DFT results

Calculations on a freestanding ZrO₂ membrane with (001) faces and 6 cation layers, derived from the polar oIII polymorph (Pca2_1) (polar along c, 1×2 in-plane supercell, 2 ion pairs adsorbed (OH⁻ on the positive side, H⁺ on the negative side), 1 substitutional calcium on zirconium sites and 1 oxygen vacancy per 53 Å² supercell, dopants in the cation plane nearest the positive polar surface) with r2SCAN on r2SCAN+rVV10 geometries (remark: the same calculation in r2SCAN+rVV10 missed its lab check; the doped film is only metastable; includes a rearrangement of a face with the dopants in the middle) yield a segregation energy per Ca atom from the film center, negative if favored of -0.400 eV per Ca.
Calculations on an O atom (bonded to 3 Ga; 2.63 Å from the defect) at interstitial H (charge -1; as a hydroxyl; nearest metals Ga at 2.4 Å, Ga at 2.4 Å, Ga at 2.5 Å, In at 2.6 Å and Ga at 3.1 Å) in amorphous In-Ga-O with In:Ga = 1:2 with LAK on r2SCAN geometries (remark: such values missed their lab check; a learned potential made the glass; metals trap two of the electrons, and in HSE06 such forms are almost never as stable as charge +1; includes a lasting rearrangement of the glass) yield a ¹⁷O quadrupolar coupling constant C_Q of 5.22 MHz.
With ωB97X-D3(BJ), we obtain for the transition state of the gas-phase protolysis Al(CH3CH(CH3)O)(CH3)2 + CH3OH → Al(CH3CH(CH3)O)(CH3O)(CH3) + CH4 (singlet pathway) an Al-C distance (breaking bond) of 2.12 Å, a MBO(Al–C) for the breaking bond of 0.67, a H-O distance (breaking bond) of 1.20 Å, a MBO(H–O) for the breaking bond of 0.45, an Al···O separation in the nascent bond of 1.86 Å and a Mayer's bond order for the nascent aluminum-oxygen bond of 0.65.
Calculations on BP (space group F-43m) doped with C to 1.3×10²¹ cm⁻³ (3.12% substitution of B) (neutral dopants in a periodic supercell, undoped r2SCAN lattice parameters, without SOC) with LAK on r2SCAN geometries (remark: not checked against measurements; the mass is rough, as the band is strongly mixed) yield a band velocity at EF normalised to the undoped value after correction for band folding by the dopant array of 0.95.
Calculations on vanadium (V, which isn't a vacancy) on Zr's site in monoclinic ZrO2 (space group P21/c) (charge 0, spin 1/2, about C1 symmetry, nucleus: O with 3 Zr at 2.07 to 2.17 Å, 2.69 Å from the atom with the most spin) with r2SCAN on HSE06 geometries yield a quadrupolar coupling constant χ of oxygen-17 of 1.57 MHz and a spin density integrated over the atom's Voronoi cell of 0.006 electrons.
With PBEsol, we obtain for randomly placed Hf atoms on Al sites in RuAl (space group Pm-3m) (11.8 per 100 lattice sites, or 24% of the Al sites) a density ρ of 9.71 g cm⁻³ and a volumetric strain with respect to the ideal crystal with an equal number of sites (error bar of at least 0.5 percentage points) of 6.2 %.
With ωB97X-D3(BJ), we obtain for an intermediate of the gas-phase ligand exchange Sc(MeCp)3 + AlCl3 → Sc(MeCp)2Cl + Al(MeCp)Cl2 (singlet, with both the reactant and the product bonds) an entropy with respect to the infinitely separated reactants (298 K, 1 bar) of -194.1 J/(mol K) and a net Hirshfeld charge on the first reactant moiety of 0.20 e.
With rev-vdW-DF2, we obtain for WF₆* on Si-terminated tetragonal WSi₂(112) with W* preadsorbed at 18.5 nm⁻² (in-plane cell area 1.24 nm²) (remark: this method missed its lab check on clean surfaces; an adsorbed state may be short-lived; it may split as it lands; the layer is metastable; it binds differently on the clean surface) an adsorption energy difference from the bare surface (positive if weaker) of -3.63 eV.
Calculations on an In atom (neighbours O at 2.15, 2.20, 2.21, 2.21 and 2.45 Å; H at 1.83 Å; nearest metal In at 3.00 Å; 1.83 Å from the defect) at an O vacancy holding two H (charge 0; as two H on metals; the missing O was bonded to 1 In and 2 Ga; nearest metals Ga at 1.8 Å, In at 2.2 Å, Ga at 2.4 Å, Ga at 3.4 Å and Ga at 3.8 Å) in a-InGaZnO (In:Ga:Zn = 2:3:1) with HSE06 ΔSCF on r2SCAN geometries (remark: not checked against measurements; a learned potential made the glass) yield an In 3d binding energy relative to the average for indium in the defect-free film of 0.12 eV.
Calculations on a surface Co atom (bonded to 9 Co, and to Cl of the adsorbate; level with the adsorbate-free surface's top heavy atom; one of 8 alike) beside reacted WCl6 (split into Cl4W (on Co) and 2 × Cl (on Co)) on uncovered (0001) face of cobalt (surface coverage 1.19 nm⁻²) with PBEsol ΔSCF on r2SCAN+rVV10 geometries (remark: its lab check passed, but had no case like this; other products may be lower; about the mean of a spin-split line) yield a XPS chemical shift of Co 2p3/2 from the substrate component of -0.25 eV.
With r2SCAN, we obtain for a Ga atom (bonded to 4 O; 2.71 Å from the defect) at an O vacancy holding one H (charge -1; as H on metal; the missing O was bonded to 3 In and 1 Ga; nearest metals In at 1.6 Å, Ga at 1.7 Å, In at 2.4 Å, In at 2.4 Å and Ga at 3.6 Å) in amorphous In-Ga-O with In:Ga = 1:1 (remark: such values missed their lab check; a learned potential made the glass; metals trap two of the electrons, and in HSE06 such forms are almost never as stable as charge +1) a C_Q(⁷¹Ga) of 16.4 MHz and a quadrupolar asymmetry parameter ηQ of 0.58.
With optB88-vdW//rev-vdW-DF2, we obtain for Ru(Me-amd)2(CO)2 adsorbed on Ru(0001) precovered with 23.9 B per nm² (1.59 nm² cell, Me-amd: N,N'-dimethylacetamidinate) (remark: the same calculation in rev-vdW-DF2 missed its lab check on clean surfaces; the surface itself rearranges; the search may have missed a lower arrangement of the layer) an adsorption energy E_ads (negative = bound) of -2.93 eV.
Calculations on an As vacancy with added NH near the interface of Al2O3 on As-terminated In0.5Ga0.5As(001) (1.1 Å beneath the top (001) surface of In₀.₅Ga₀.₅As, As-terminated, in contact with Al₂O₃, interface 1) with HSE06 (remark: one site in one model; shallow levels aren't counted) yield a thermodynamically stable charge state for all Fermi levels in the In₀.₅Ga₀.₅As gap of 1 e.
With ωB97M-V/SMD//B3LYP-D4 with no outer waters, we obtain for the aqueous conversion of [Ru(NH3)5(H2O)2]⁴⁺ (capped trigonal prismatic, singlet) to [Ru(NH3)5(H2O)]⁴⁺ (octahedral, triplet) (H₂O(l) used to balance the equation) (remark: not checked against measurements) a change in standard Gibbs free energy at 25 °C of 10.9 kJ mol⁻¹.
With ωB97X-D3(BJ), we obtain for the protonolysis reaction PtHF₅(g) + H₂(g) → PtH₂F₄(g) + HF(g) (remark: a species has a lower, rearranged form) an entropy of reaction at 298 K and 1 bar of 23.3 J/(mol K) and a zero-point vibrational energy contribution to the heat of reaction of 15.8 kJ mol⁻¹.
Calculations on a near-interface arsenic vacancy in the Al₂O₃/Ga-terminated GaAs(001) stack (1.7 Å from interface 1 toward the GaAs bulk, top cation-terminated (001) GaAs/Al₂O₃ boundary, bonds to 4 Ga) with r2SCAN (remark: one site in one model; a metastable level in HSE06; the defect moves or rebonds away from this site; includes a wider rearrangement of the stack; a lower state of another sort isn't counted; not converged with the cell's size; the same calculation in HSE06 missed its lab check) yield a defect transition level (+1/0) above EV of GaAs of 0.64 eV.